free-standing (101) slab of polar orthorhombic (Pca21) ZrO2 with 8 cation layers, bulk P along [001], H2O surface density of 3 per 37 Å² on each of the two faces by LDA on r2SCAN+rVV10 geometries (remark: not checked against measurements; includes the effect of the field from its faces' net charge; it may have no barrier to the lower form; only metastable) => excess energy per surface area (mean of both faces, relative to the crystal and free H2O at 0 K) -0.322 J/m², energy relative to the bulk monoclinic (P21/c) phase and free H2O at 0 K -53.0 meV per cation